Simulation summary

1. a regular Ge-Ge bond with added N near the interface of GeO2 on Ge(001), 1.1 Å into the Ge from interface 1: HSE06 hybrid DFT (remark: one site in one model; a nearby site is lower; a lower state of another sort isn't counted; not checked against measurements) binding energy (positive if bound) relative to a free N atom (Fermi level at the CBM of Ge) 3.62 eV